1. WMo2Al8 (C2/m, #12): DFT-r2SCAN cell volume per atom 14.9 Å³/atom
2. Ti7Tl2Ga2B8 (Pm, #6), no spin: DFT-r2SCAN cell volume per atom 12.4 Å³/atom